Within DFT-r2SCAN, TaMnRhGa (space group F-43m) is found to have an elastic constant C11 of 379 GPa, an elastic constant C12 of 167 GPa and an elastic constant C44 of 133 GPa.
K3CrO4 (space group Fmm2) was studied in r2SCAN+U, where its elastic constant C44 equals 12.8 GPa, its elastic constant C55 equals 14.3 GPa and its elastic constant C66 equals 33.5 GPa.